When FeThI5Br (space group P-1) is calculated with r2SCAN+U, the largest atomic magnetic moment is 3.60 μB, the spontaneous magnetization is 0.00 T and the lowest energy among non-FM spin configurations, referenced to FM is -1 meV per magnetic atom.
When MnCoPtAl (space group F-43m) is calculated with r2SCAN, the largest atomic magnetic moment is 3.58 μB, the spontaneous magnetization is 1.10 T, the magnitude of the spin polarisation of the Fermi-level density of states is 74 % and the lowest energy among non-FM spin configurations, referenced to FM is 186 meV per magnetic atom.